First-principles data

formula & space group & theory & result \\
\hline
monoclinic Ga2S2Se & #9 & rSCAN & cell volume per atom 23.3 A^3/atom \\
monoclinic Sb2STeSe & #10 & r²SCAN+rVV10 & unit cell dimension a 7.032 Å; lattice parameter b 4.074 Å; unit-cell parameter c 10.03 Å; crystallographic density Dx 5.699 g/cm³; average nearest-neighbor distance 2.828 Å; β angle of the conventional unit cell 102.1 ° \\